Computed values

We ran HSE06-D3(BJ)//r²SCAN+rVV10 on the reaction O-H* + O-BH2* → (O)2BH* + H2 (later ligand exchange; following O-H* + BH3 → O-BH2* + H2; the grafted B is bonded to one O and one OH of the surface) on OH-terminated amorphous SiO2 (4.1 OH nm⁻²) (1.45 nm² surface cell) (remark: r2SCAN+rVV10 missed its lab check on barriers; one patch of a glass that a learned potential made) and found that its activation energy is 1.05 eV and its reverse activation barrier E_a,r with respect to the adsorbed products is 1.97 eV.